Computed values

According to ωB97M-V//r2SCAN+rVV10, the reaction N-[C2H6ClSi]* + HfCl4 → N-HfCl3* + [C2H6ClSi]Cl at a full inhibitor layer of dichlorodimethylsilane (bound by SiMe2Cl2 + H* → SiC2H6Cl* + HCl; 2.6 per nm²), less one molecule per cell, on a-Si3N4 slab terminated by NH2 (4.3 nm⁻²) and NH (4.3 nm⁻²) (1.16 nm² cell) (remark: not checked against measurements; its edge-sharing tetrahedra may be unusually reactive; one patch of a glass that a learned potential made; the slab has a lower form) has a net reaction energy with reactants and products at infinite separation of 0.43 eV.

According to rev-vdW-DF2, the reaction RuCp(CO)2* → Ru(CO)2* + (Cp)* on Ru(0001) (remark: this method puts whole depositions too far uphill) has a ΔE of reaction with adsorbates at infinite separation of -0.14 eV.